Crystal  Space group  System  Functional  Result
Al3Mn4Si  #123  +2.25% biaxial strain in the (001) plane  PBEsol+DMFT  largest lasting moment of a d shell in the paramagnet 2.069 μB; largest instantaneous moment of a d shell 2.623 μB
CaLi4Sb2  #166  -  PBEsol  elastic constant C13 11.07 GPa; elastic constant C33 65.28 GPa; elastic constant C44 21.71 GPa; Poisson's ratio (Hill average) 0.173; longitudinal speed of sound in a polycrystal 4.508 km/s; transverse speed of sound in a polycrystal 2.835 km/s